First-principles data

## C₁₄H₁₂CdN₆O₂S₂ (P2₁/c, no. 14)
r2SCAN+rVV10 results
electron mass (at 9° from c): 4.0 m_e
electron mass (at 9° from the normal to the bc plane): 11 m_e
electron mass (along b): 20 m_e

## Cu1 Ge4 Rb3 (Pmmn, no. 59)
r2SCAN results
electron mass (along c): 0.30 m_e
electron mass (along a): 0.82 m_e
electron mass (along b): 0.86 m_e

## S5 Tb2 Zr1 (Pnma, no. 62)
r2SCAN results
electron mass (along b): 0.49 m_e
electron mass (along c): 0.96 m_e
electron mass (along a): 1.3 m_e

## Mn1 N2 W1 (Pbcm, no. 57)
r2SCAN results
electron mass (along c): 0.63 m_e
electron mass (along a): 0.77 m_e
electron mass (along b): 1.9 m_e

## C₆H₁₁NO₃ (P2₁, no. 4)
r2SCAN+rVV10 results
electron mass (along b): 4.6 m_e
electron mass (at 8° from a): 8.1 m_e
electron mass (at 8° from the normal to the ab plane): 48 m_e

## Br6 I1 S1 Ti3 (P3m1, no. 156)
r2SCAN+U+rVV10 results
electron mass (in the ab plane): 2.0 m_e
electron mass (along c): 17 m_e

## Mn1 O10 Si4 Sr1 (P4/ncc, no. 130)
r2SCAN+U results
electron mass (in the ab plane): 0.73 m_e
electron mass (along c): 0.63 m_e

## K2 Ni1 Se2 (Immm, no. 71)
r2SCAN+rVV10 results
electron mass (along a): 0.44 m_e
electron mass (along b): 0.64 m_e
electron mass (along c): 24 m_e